When Al(C2H5)F2 adsorbate on Al-terminated γ-TiAl (110) is calculated with rev-vdW-DF2, the shortest bond from adsorbate Al to surface Al is 2.81 Å, the shortest bond from adsorbate Al to surface Ti is 2.86 Å, the shortest bond from adsorbate F to surface Al is 1.87 Å, the Al-C bond length within the adsorbate is 1.97 Å, the C-C bond length within the adsorbate is 1.53 Å and the Al-F bond length within the adsorbate is 1.86 Å.
When AlH2I adsorbed on Al-terminated Al3Ti(110) is calculated with rev-vdW-DF2, the shortest bond from adsorbate Al to surface Al is 2.61 Å, the shortest bond from adsorbate Al to surface Ti is 2.66 Å, the shortest bond from adsorbate H to surface Al is 1.75 Å, the longest Al-H bond length within the adsorbate is 1.79 Å and the Al-I bond length within the adsorbate is 2.60 Å.
When Al(N(CH3)2)2(acac) adsorbed on Al-terminated RuAl(100) (acac: acetylacetonate) is calculated with rev-vdW-DF2, the shortest bond from adsorbate Al to surface Al is 3.00 Å, the shortest bond from adsorbate C to surface Al is 2.17 Å, the shortest bond from adsorbate O to surface Al is 1.91 Å, the shortest bond from adsorbate N to surface Al is 2.08 Å, the longest C-C bond length within the adsorbate is 1.52 Å and the longest Al-O bond length within the adsorbate is 1.87 Å.
When Al(C2H5)2(CH3) adsorbed on Al-terminated Al3Ta(110) is calculated with rev-vdW-DF2, the shortest bond from adsorbate Al to surface Al is 2.61 Å, the shortest bond from adsorbate Al to surface Ta is 2.79 Å, the shortest bond from adsorbate C to surface Al is 2.13 Å, the longest Al-C bond length within the adsorbate is 2.44 Å and the longest C-C bond length within the adsorbate is 1.54 Å.
When Al(CH3)BrCl adsorbed on Al3Sc(111) exposing both Al and Sc atoms is calculated with rev-vdW-DF2 (remark: some starts fell apart, so it may be short-lived), the shortest bond from adsorbate Al to surface Al is 2.64 Å, the shortest bond from adsorbate Al to surface Sc is 3.13 Å, the shortest bond from adsorbate Br to surface Sc is 2.88 Å, the shortest bond from adsorbate Br to surface Al is 2.96 Å, the shortest bond from adsorbate Cl to surface Sc is 2.63 Å and the Al-Br bond length within the adsorbate is 2.62 Å.
We ran rev-vdW-DF2 on Al(hfac)I2 adsorbed on Al-terminated θ-CuAl2(001) (hfac: hexafluoroacetylacetonate) (remark: an adsorbate has partly split; some starts fell apart, so it may be short-lived) and found that its shortest bond from adsorbate Al to surface Al is 2.70 Å, its shortest bond from adsorbate I to surface Al is 2.64 Å, its shortest bond from adsorbate O to surface Al is 1.89 Å, its shortest bond from adsorbate C to surface Al is 2.22 Å, its longest Al-I bond length within the adsorbate is 3.13 Å and its longest Al-O bond length within the adsorbate is 1.93 Å.